HSE06 run on hexagonal MgNaN in P6_3/mmc, hexagonal finished: theoretical band gap E_g = 1.12 eV